First-principles data

| Crystal | Functional | Remark | C-H bond length in the transition state (breaking bond) [Å] | TS imaginary mode frequency with a frozen slab (absolute value) [cm^-1] | Transition-state net Bader charge of the adsorbate [e] | Zero-point vibrational energy correction to the forward reaction barrier [eV] |
|---|---|---|---|---|---|---|
| dissociation of adsorbed CH2CH into C2H2* and H* on Si-terminated t-MoSi2(112) (tetragonal) | rev-vdW-DF2 | the surface itself rearranges | 1.40 | 948 | -1.50 | -0.18 |